4H-SiC, vanadium on the silicon site paired with a vacant silicon site, first defect on the hexagonal (h) and second on the cubic (k) Si site, net magnetic moment 1 μB when the charge is -2 and 0 μB when it is -3 by HSE06 hybrid DFT (remark: the spin is unsure; may be a broken-symmetry spin state; such barriers missed their lab check, and real ones can be far lower) -> classical barrier to electron trapping by the defect in charge state -2, from configuration-coordinate curves 0.01 eV, Marcus activation energy for electron capture by the defect in charge state -2 0.01 eV
ferroelectric orthorhombic HfO2, C_{O} center, 4-fold Hf-coordinated O site, mean distance 2.18 Å, total magnetic moment 0 μB for q = +2 and 1 μB for q = +1, metastable configuration for q = +2 by HSE06 hybrid DFT (remark: such barriers missed their lab check, and real ones can be far lower) -> classical barrier to electron trapping by the defect in charge state +2, from configuration-coordinate curves 0.81 eV, Marcus activation energy for electron capture by the defect in charge state +2 0.73 eV, height of the crossing point above the initial-state minimum in the configuration coordinate diagram, hole capture at q = +1 0.39 eV, Marcus barrier for hole capture in charge state +1 0.28 eV
α-quartz SiO2 in P3_221, trigonal, B_{i} center, net spin moment: 1 μB for charge +2, 0 μB for charge +1, metastable defect configuration for charge +2 by DD-r2SCAN (remark: one charge is never the lowest (negative U); such barriers missed their lab check, and real ones can be far lower) -> height of the crossing point above the initial-state minimum in the configuration coordinate diagram, hole capture at q = +1 0.11 eV, Marcus barrier for hole capture in charge state +1 0.03 eV
theta-Al2O3 in C2/m, monoclinic, H_{i} center, M_tot = 1 μ_B at q = 0, M_tot = 0 μ_B at q = -1 by HSE06 hybrid DFT (remark: one charge is never the lowest (negative U); from an extrapolated curve; such barriers missed their lab check, and real ones can be far lower) -> classical barrier to electron trapping by the defect in charge state 0, from configuration-coordinate curves 0.02 eV